LAK on r2SCAN geometries gives an O atom (bonded to 3 In and 1 Zn; 3.04 Å from the defect) at interstitial H (charge +1; as a hydroxyl; nearest metals Zn at 2.5 Å, In at 2.6 Å, In at 2.9 Å, In at 3.1 Å and Ga at 3.2 Å) in amorphous oxide with a metal composition of In:Ga:Zn = 4:2:3 (remark: such values missed their lab check; a learned potential made the glass) a quadrupole coupling C_Q of ¹⁷O of 1.84 MHz. DFT-r2SCAN gives an O atom (bonded to 3 Ga at 1.89 to 1.91 Å) (the lower in coupling of 2 such) in indium gallium oxide (amorphous, 1 In per 5 Ga) (pristine, quenched model 1) (remark: such values missed their lab check; a learned potential made the glass) a quadrupole coupling C_Q of ¹⁷O of 4.49 MHz and a field-gradient asymmetry η of 0.61. r2SCAN with semicore states gives an O atom (bonded to 2 In, 1 Ga and 1 Zn at 1.85 to 2.19 Å) in non-crystalline InGaZnO4 formed by cooling at 3 kelvin per picosecond (pristine, quenched model 4) (remark: such values missed their lab check; a learned potential made the glass; the sign means little, as η is near 1) a quadrupole coupling C_Q of ¹⁷O of -2.51 MHz. HSE06 on r2SCAN geometries gives an O atom (bonded to 2 Ga and 1 Zn; 3.89 Å from the defect) at interstitial H (charge -1; as H on metal; nearest metals Ga at 1.6 Å, Zn at 2.4 Å, Ga at 3.0 Å, Ga at 3.2 Å and Zn at 3.3 Å) in gallium zinc oxide (amorphous, 1 Ga per 1 Zn) (remark: such values missed their lab check; a learned potential made the glass; usually not the lowest form at this charge) a quadrupole coupling C_Q of ¹⁷O of 4.18 MHz. HSE06 on r2SCAN geometries gives an O atom (bonded to 3 Ga and 1 Zn; 2.75 Å from the defect) at an O vacancy (charge +2; the missing O was bonded to 2 Ga and 2 Zn; nearest metals Ga at 2.2 Å, Ga at 2.4 Å, Zn at 2.5 Å, Zn at 2.7 Å and Ga at 3.0 Å) in gallium zinc oxide (amorphous, 5 Ga per 1 Zn) (remark: such values missed their lab check; a learned potential made the glass; includes a lasting rearrangement of the glass; the sign means little, as η is near 1) a quadrupole coupling C_Q of ¹⁷O of -1.38 MHz. LAK on r2SCAN geometries gives an O atom (bonded to 1 In and 3 Zn; 2.43 Å from the defect) at an O vacancy holding one H (charge -1; as H on metal; the missing O was bonded to 2 In and 2 Zn; nearest metals Zn at 1.6 Å, In at 1.9 Å, Zn at 2.3 Å, In at 2.8 Å and Zn at 3.5 Å) in amorphous In-Ga-Zn oxide (In:Ga:Zn = 1:1:2) (remark: such values missed their lab check; a learned potential made the glass; metals trap two of the electrons, and in HSE06 such forms are almost never as stable as charge +1) a quadrupole coupling C_Q of ¹⁷O of -1.10 MHz. DFT-r2SCAN gives an O atom (bonded to 3 In and 1 Zn; 2.50 Å from the defect) at interstitial H (charge +1; as a hydroxyl; nearest metals In at 2.5 Å, In at 2.6 Å, In at 2.6 Å, In at 2.9 Å and In at 3.1 Å) in amorphous oxide with a metal composition of In:Ga:Zn = 10:1:1 (remark: such values missed their lab check; a learned potential made the glass) a quadrupole coupling C_Q of ¹⁷O of 3.17 MHz and a field-gradient asymmetry η of 0.80. HSE06 on r2SCAN geometries predicts that an O atom (bonded to 1 Ga and 2 Zn; 1.63 Å from the defect) at interstitial H (charge -1; as a hydroxyl; nearest metals Zn at 2.3 Å, Zn at 2.3 Å, Zn at 2.5 Å, In at 2.6 Å and Ga at 2.7 Å) in amorphous oxide with a metal composition of In:Ga:Zn = 5:1:6 (remark: such values missed their lab check; a learned potential made the glass; it may ionize in a larger cell; metals trap two of the electrons, and in HSE06 such forms are almost never as stable as charge +1; includes a lasting rearrangement of the glass) has a quadrupole coupling C_Q of ¹⁷O of 2.79 MHz. HSE06 on r2SCAN geometries predicts that an O atom (bonded to 1 Ga and 3 Zn; 3.82 Å from the defect) at interstitial H (charge +1; as a hydroxyl; nearest metals Zn at 2.3 Å, Zn at 2.4 Å, Zn at 2.5 Å, Zn at 2.7 Å and Zn at 3.0 Å) in gallium zinc oxide (amorphous, 1 Ga per 5 Zn) (remark: such values missed their lab check; a learned potential made the glass) has a quadrupole coupling C_Q of ¹⁷O of 3.51 MHz. LAK on r2SCAN geometries predicts that an O atom (bonded to 2 In and 1 Ga at 1.90 to 2.09 Å) in amorphous oxide with a metal composition of In:Ga:Zn = 3:1:2 (pristine, quenched model 6) (remark: such values missed their lab check; a learned potential made the glass) has a quadrupole coupling C_Q of ¹⁷O of 3.70 MHz. HSE06 on r2SCAN geometries gives an O atom (bonded to 2 Ga and 1 Zn at 1.88 to 1.98 Å) in amorphous In-Ga-Zn oxide (In:Ga:Zn = 1:3:2) (defect-free, quenched sample 2) (remark: such values missed their lab check; a learned potential made the glass) a quadrupole coupling C_Q of ¹⁷O of 4.67 MHz. DFT-r2SCAN predicts that an O atom (bonded to 3 In and 1 Zn; 3.71 Å from the defect) at an O vacancy (charge 0; the missing O was bonded to 4 In; nearest metals In at 1.7 Å, In at 2.2 Å, In at 2.3 Å, In at 2.6 Å and Zn at 3.1 Å) in indium zinc oxide (amorphous, 1 In per 1 Zn) (remark: such values missed their lab check; a learned potential made the glass; includes a lasting rearrangement of the glass) has a quadrupole coupling C_Q of ¹⁷O of -1.74 MHz and a field-gradient asymmetry η of 0.82. DFT-r2SCAN gives an O atom (bonded to 4 In at 2.14 to 2.28 Å) in amorphous oxide with a metal composition of In:Ga:Zn = 2:1:2 (pristine, quenched model 4) (remark: such values missed their lab check; a learned potential made the glass) a quadrupole coupling C_Q of ¹⁷O of -1.95 MHz and a field-gradient asymmetry η of 0.38. r2SCAN with semicore states predicts that an O atom (bonded to 3 Zn at 1.87 to 1.91 Å) in amorphous Ga-Zn oxide (Ga:Zn = 1:2) (defect-free, quenched sample 1) (remark: such values missed their lab check; a learned potential made the glass) has a quadrupole coupling C_Q of ¹⁷O of 5.03 MHz. DFT-r2SCAN predicts that an O atom (bonded to 2 In and 2 Zn; 3.26 Å from the defect) at interstitial H (charge -1; as H on metal; nearest metals Ga at 1.9 Å, In at 2.0 Å, Zn at 2.5 Å, In at 3.0 Å and In at 3.1 Å) in amorphous oxide with a metal composition of In:Ga:Zn = 2:1:1 (remark: such values missed their lab check; a learned potential made the glass; usually not the lowest form at this charge) has a quadrupole coupling C_Q of ¹⁷O of -0.85 MHz and a field-gradient asymmetry η of 0.18. HSE06 on r2SCAN geometries gives an O atom (bonded to 2 In and 2 Ga; 3.72 Å from the defect) at interstitial H (charge -1; as H on metal; nearest metals In at 1.9 Å, In at 1.9 Å, Ga at 2.7 Å, Ga at 2.8 Å and Ga at 3.3 Å) in indium gallium oxide (amorphous, 1 In per 2 Ga) (remark: such values missed their lab check; a learned potential made the glass; usually not the lowest form at this charge; the sign means little, as η is near 1) a quadrupole coupling C_Q of ¹⁷O of -3.15 MHz. LAK on r2SCAN geometries predicts that an O atom (bonded to 4 Zn at 1.93 to 2.15 Å) in amorphous oxide with a metal composition of In:Ga:Zn = 1:3:6 (pristine, quenched model 4) (remark: such values missed their lab check; a learned potential made the glass; the sign means little, as η is near 1) has a quadrupole coupling C_Q of ¹⁷O of -1.90 MHz. LAK on r2SCAN geometries predicts that an O atom (bonded to 3 In and 1 Zn; 3.48 Å from the defect) at an O vacancy (charge 0; the missing O was bonded to 2 In and 1 Zn; nearest metals In at 1.4 Å, In at 2.1 Å, Zn at 2.2 Å, In at 3.2 Å and Zn at 3.3 Å) in amorphous oxide with a metal composition of In:Ga:Zn = 5:1:3 (remark: such values missed their lab check; a learned potential made the glass) has a quadrupole coupling C_Q of ¹⁷O of -0.95 MHz. LAK on r2SCAN geometries predicts that an O atom (bonded to 3 In and 1 Ga at 1.91 to 2.33 Å) in indium gallium oxide (amorphous, 3 In per 1 Ga) (pristine, quenched model 2) (remark: such values missed their lab check; a learned potential made the glass; the sign means little, as η is near 1) has a quadrupole coupling C_Q of ¹⁷O of 1.68 MHz. LAK on r2SCAN geometries predicts that an O atom (bonded to 2 In and 2 Zn; 2.65 Å from the defect) at interstitial H (charge -1; as H on metal; nearest metals Zn at 1.6 Å, Zn at 1.9 Å, In at 2.9 Å, Zn at 3.0 Å and Zn at 3.0 Å) in indium zinc oxide (amorphous, 1 In per 3 Zn) (remark: such values missed their lab check; a learned potential made the glass; usually not the lowest form at this charge) has a quadrupole coupling C_Q of ¹⁷O of 2.72 MHz. DFT-r2SCAN predicts that an O atom (bonded to 2 In and 2 Ga; 3.11 Å from the defect) at an O vacancy (charge 0; the missing O was bonded to 2 In and 2 Ga; nearest metals Ga at 1.5 Å, Ga at 1.7 Å, In at 2.3 Å, In at 2.4 Å and Ga at 3.4 Å) in amorphous oxide with a metal composition of In:Ga:Zn = 4:1:1 (remark: such values missed their lab check; a learned potential made the glass; the structure isn't a minimum in HSE06) has a quadrupole coupling C_Q of ¹⁷O of 1.58 MHz and a field-gradient asymmetry η of 0.28. DFT-r2SCAN gives an O atom (bonded to 3 In and 1 Ga; 2.42 Å from the defect) at an O vacancy (charge +2; the missing O was bonded to 3 In; nearest metals In at 2.1 Å, In at 2.2 Å, In at 2.3 Å, In at 3.2 Å and In at 3.3 Å) in amorphous In-Ga-Zn oxide (In:Ga:Zn = 3:1:1) (remark: such values missed their lab check; a learned potential made the glass) a quadrupole coupling C_Q of ¹⁷O of -3.44 MHz and a field-gradient asymmetry η of 0.70. HSE06 on r2SCAN geometries predicts that an O atom (bonded to 2 In and 1 Ga; 3.11 Å from the defect) at interstitial H (charge -1; as a hydroxyl; nearest metals In at 2.6 Å, In at 2.6 Å, In at 2.8 Å, Zn at 3.1 Å and In at 3.2 Å) in amorphous oxide with a metal composition of In:Ga:Zn = 2:2:1 (remark: such values missed their lab check; a learned potential made the glass; metals trap two of the electrons, and in HSE06 such forms are almost never as stable as charge +1; includes a lasting rearrangement of the glass) has a quadrupole coupling C_Q of ¹⁷O of 3.65 MHz. LAK on r2SCAN geometries gives an O atom (of a hydroxyl; neighbours In at 2.18 Å (which has 6 O), In at 2.35 Å (6 O), In at 2.36 Å (6 O); H at 0.974 Å; 0.97 Å from the defect) at interstitial H (charge +1; as a hydroxyl; nearest metals In at 2.7 Å, In at 2.8 Å, In at 2.9 Å, In at 2.9 Å and In at 3.0 Å) in amorphous oxide with a metal composition of In:Ga:Zn = 2:3:1 (remark: such values missed their lab check; a learned potential made the glass) a quadrupole coupling C_Q of ¹⁷O of -6.16 MHz and a field-gradient asymmetry η of 0.73.